Simulation summary

When In4AsSb3 (P3m1) is calculated with r2SCAN+SOC (remark: doubtful: it includes the strain energy of another functional's geometry), the heat of formation is -0.26 eV/atom.
We ran optB88-vdW on Ga4Al2AsP5 (Cm) (remark: doubtful: it includes the strain energy of another functional's geometry) and found that its heat of formation is -0.50 eV/atom.
When Re7Os (P-6m2) is calculated with LAK, the density of states within about 0.4 eV of the Fermi energy is 0.723 states/eV per atom.
When TaNbCo4Al6 (I4/mmm) (+1% biaxial strain in the (100) plane, other dimensions held) is calculated with BEEF-vdW, the calculated energy band gap is 0.00 eV.